r2SCAN ΔSCF on r2SCAN+rVV10 geometries run on hydroxylated monoclinic ZrO₂(-111) surface (4.5 bridging OH/nm²), surface Zr atom (bonded to 6 O; 1.4 Å below the adsorbate-free surface's top heavy atom) beside reacted SiMe3Cl (split into C3H9Si (on O) and Cl (on Zr)), coverage 0.75 per nm² (remark: its lab check passed, but had no case like this; its calibration, in a metal, may not carry over; other products may be lower; less sure for a transition metal in a compound) finished: BE(Zr 3d5/2) relative to E_vac of the surface prior to adsorption (single-line experimental calibration) = 186.46 eV
PBEsol ΔSCF on r2SCAN+rVV10 geometries run on SiO₂ (amorphous, 4.1 surface OH per nm²), Zr atom (bonded to 4 Cl, and to 2 O of the surface) of intact adsorbed ZrCl4, coverage 0.69 per nm² (remark: its lab check passed, but had no case like this; one small patch, and a learned potential made the glass; the surface is metastable, as it has a lower form; its calibration, in a metal, may not carry over; less sure for a transition metal in a compound) finished: BE(Zr 3d5/2) relative to E_vac of the surface prior to adsorption (single-line experimental calibration) = 187.71 eV